First-principles data

formula; symmetry; functional; in-plane (ab) electron effective mass [m_e]; conduction-band effective mass along c [m_e]
AcRh(BO3)2; #148; DFT (r2SCAN); 1.8; 2.8